Crystal & Space group & System & Theory & Result \\
\hline
Pb3SiGe4 & Amm2 & on the lattice of Sn3SiGe4 & r2SCAN meta-GGA & mean distance to the nearest neighbour 2.518 Å; mean distance from the Pb site to its 4 nearest neighbours 2.696 Å \\
rhombohedral ordered Cd₀.₈Hg₀.₂S₀.₆Te₀.₄ & R3m, No. 160 & strained +2.25% in shear between [112̄0] and [11̄00] & r2SCAN meta-GGA & mean distance to the nearest neighbour 2.625 Å; shortest distance from S to its first shell of neighbours 2.533 Å; longest distance from S to its first shell of neighbours 2.620 Å \\
monoclinic ordered Hf₀.₂₅Zr₀.₂₅Ti₀.₅NiGe & Pm, No. 6 & strained +3.38% in shear between [010] and [001] & HSE06 hybrid DFT & mean distance to the nearest neighbour 2.418 Å; shortest distance from Zr to its first shell of neighbours 2.481 Å; longest distance from Zr to its first shell of neighbours 2.534 Å \\
rhombohedral ordered ZnS₀.₅Se₀.₅ & R3m, No. 160 & ε_biax = +2% in the (0001) plane, all other strains zero & r2SCAN meta-GGA & mean distance to the nearest neighbour 2.389 Å; shortest distance from S to its first shell of neighbours 2.347 Å; longest distance from S to its first shell of neighbours 2.407 Å \\
monoclinic CdPb₂Se₆Sn₃ & C2/m, No. 12 & cell parameters taken from Pb₂CdSn₃S₆ & GGA-PBEsol & mean distance to the nearest neighbour 2.825 Å; mean distance from the Se site to its 6 nearest neighbours 2.885 Å \\
tetragonal IrTa₈ & I4/mmm, No. 139 & cell parameters taken from V₈Ir & r2SCAN meta-GGA & mean distance to the nearest neighbour 2.572 Å; mean distance from the Ta site to its 8 nearest neighbours 2.582 Å \\
trigonal Hf₃SSe₂Te₃ & P3m1, No. 156 & ε_biax = -4.5% in the (0001) plane, all other strains zero & r2SCAN+D3(BJ) & mean distance to the nearest neighbour 2.697 Å; shortest distance from Te to its first shell of neighbours 2.824 Å; longest distance from Te to its first shell of neighbours 2.855 Å \\
MgTa2Sn & P4/mmm & on the lattice of MgZr2Sn & r2SCAN meta-GGA & mean distance to the nearest neighbour 3.102 Å; mean distance from the Ta site to its 12 nearest neighbours 3.133 Å \\
tetragonal B₂CoNiSc & I4̄m2, No. 119 & cell parameters taken from YCoNiB₂ & r2SCAN meta-GGA & mean distance to the nearest neighbour 2.196 Å; mean distance from the Sc site to its 16 nearest neighbours 2.891 Å \\
rhombohedral BrCl₂Rb & R3̄m, No. 166 & cell parameters taken from CsBrCl₂ & GGA-PBEsol & mean distance to the nearest neighbour 2.668 Å; mean distance from the Rb site to its 8 nearest neighbours 3.545 Å \\
rhombohedral N₂SrZr & R3̄m, No. 166 & ε_biax = +3.6% in the (0001) plane, all other strains zero & HSE06 hybrid DFT & mean distance to the nearest neighbour 2.416 Å; shortest distance from Sr to its first shell of neighbours 2.693 Å; longest distance from Sr to its first shell of neighbours 2.693 Å \\
rhombohedral CuPd₂Sn₄ & R3̄m, No. 166 & strained +5.4% in shear between [0001] and [11̄00] & r2SCAN meta-GGA & mean distance to the nearest neighbour 2.655 Å; shortest distance from Pd to its first shell of neighbours 2.596 Å; longest distance from Pd to its first shell of neighbours 2.861 Å \\